Simulation summary

Compound  System  Functional  Remark  ⁷¹Ga NMR quadrupolar coupling parameter C_Q [MHz]  Electric field gradient asymmetry parameter
amorphous Ga-Zn oxide (Ga:Zn = 1:1)  Ga atom (with a share of the trapped electrons; neighbours O at 1.85, 1.87 and 2.02 Å; nearest metal Ga at 2.55 Å; 1.7 Å from the defect) at an O vacancy (charge 0; the missing O was bonded to 2 Ga and 1 Zn; nearest metals Ga at 1.5 Å, Ga at 1.7 Å, Ga at 3.5 Å, Ga at 3.6 Å and Zn at 3.6 Å)  HSE06 on r2SCAN geometries  such values missed their lab check; a learned potential made the glass; includes a lasting rearrangement of the glass  20.8  0.54